Task: estimate the HISS result for the point defect Bi_Sn in cubic Mg4HfSnO8 (space group F-43m) (1/4 substitution).
Answer: computed energy gap between occupied and unoccupied states 1.830 eV, total magnetic moment per cell 1 μB and maximum site-projected spin moment 0.193 μB

Q: What does PBE0 give for F substituting for O in NiC4N2H8O4 (space group C2/m) (1 in 8)?
A: The computed energy gap between occupied and unoccupied states is 2.955 eV, the total magnetic moment per cell is 5 μB and the maximum site-projected spin moment is 1.735 μB.